Calculated properties

| crystal | symmetry | case | method | remark | result | observed |
|---|---|---|---|---|---|---|
| Cu3Au-type MnNi3 | - | - | PBEsol | - | net moment 1.17 μB/atom | saturation moment per atom = 1.02 μB (atomically ordered) |
| (001) TaW2Si6 surface | Fmmm, orthorhombic | film thickness 20.7 Å | LDA | - | density of states within about 0.2 eV of the Fermi level 0.379 states/eV per atom | - |
| (0001) ilmenite-type MgGeO3 surface | R-3, rhombohedral | film thickness 18.6 Å | rigid-ion Morse (force field) | - | surface energy 1.22 J/m2 | - |
| CuAlTe2 | I-42d | - | PBE | - | energy of formation -0.35 eV/atom | - |
| (001) delta-TiN surface | - | film thickness 10.5 Å | PBEsol | - | density of states within about 0.2 eV of the Fermi level 0.419 states/eV per atom | - |
| YIrC2 | Amm2 | - | PET-MAD-S 1.6 (machine-learned potential) | - | volume 13.4 Å³/atom | - |
| CrMoCN | P-6m2, hexagonal | oxygen at the carbon position, 1-in-8 replacement | r²SCAN | - | substitution energy -2.31 eV | - |
| GaAlPSb | R3m | - | PBEsol | - | lowest optical phonon at the zone centre (negative if imaginary) 64.93 cm⁻¹ | - |
| (101) fct FePt surface | - | film thickness 4.4 Å | PBEsol | - | density of states within about 0.2 eV of the Fermi level 0.987 states/eV per atom; spin polarisation near the Fermi level -61.02 %; largest spin moment on one atom 3.124 μB | - |
| TlBiS2 | R-3m | neutral Bi vacancy, under +1.5% of biaxial strain in the (0001) plane, 28-atom cell, from the pure elements | PET-OMat-S (machine-learned potential) | - | defect formation energy 3.26 eV | - |
| (11-20) ordered Cd0.5Zn0.5S0.5Se0.5 surface | P3m1, trigonal | film thickness 6.1 Å | PBEsol | - | ionization energy 5.99 eV | - |
| CaSi | - | (100) surface slab, ~11 Å thick, outermost Ca replaced by Y | PBEsol | - | work function 3.80 eV | - |
| In2GaAl2AsSb4 | C2 | - | PET-OMAD-S (machine-learned potential) | - | longitudinal speed of sound in a polycrystal 3.984 km/s; transverse speed of sound in a polycrystal 2.180 km/s; elastic Debye temperature 233.6 K | - |
| Ca2Pd2In | C2/c | - | LDA | - | density of states within about 0.4 eV of the Fermi level 0.421 states/eV per atom | - |
| (001) Mo2Fe surface | Fmmm, orthorhombic | film thickness 12.9 Å | PBE | doubtful | net moment 0.72 μB/atom | - |
| (001) Pd surface | Fd-3m, cubic | film thickness 6.6 Å | r²SCAN | - | mean distance to the nearest neighbour 2.619 Å; distance between the film's outermost nuclei 5.415 Å; shortest distance between two atoms 2.470 Å | - |